{"compound": "hexagonal AuNiO2", "space_group": "P6_3/mmc, No. 194", "system": "-1.5% uniaxial strain parallel to [1-100]", "method": "MACE-MPA-0 (machine-learned potential)", "energy relative to the unstrained structure [meV atom⁻¹]": 0.864, "uniaxial stress (tension positive) [GPa]": -1.574}
{"compound": "rhombohedral Ba2ClP", "space_group": "R-3m, No. 166", "system": "uniaxially strained by +4.5% along [1-100], zero transverse strain", "method": "PBE", "energy relative to the unstrained structure [meV atom⁻¹]": 11.91, "uniaxial stress (tension positive) [GPa]": 2.228}
{"compound": "Lu2GaScO6", "space_group": "P-6m2", "system": "+3% shear strain between [11-20] and [1-100]", "method": "PET-OMAD-S (machine-learned potential)", "energy relative to the unstrained structure [meV atom⁻¹]": 1.266, "shear stress component [GPa]": 1.127}
{"compound": "hexagonal HfN2Nb", "space_group": "P-6m2, No. 187", "system": "uniaxially strained by +2% along [11-20], zero transverse strain", "method": "SevenNet-0 (machine-learned potential)", "energy relative to the unstrained structure [meV atom⁻¹]": 5.050, "uniaxial stress (tension positive) [GPa]": 7.162}